DFT results

PbGeSi2O8 (#12)
functional: DFT-PBEsol
mean distance between the lead site and the 6 closest atoms: 2.112 Å

PbWS2Se2 (#10)
functional: rev-vdW-DF2
mean distance between the lead site and the 6 closest atoms: 2.948 Å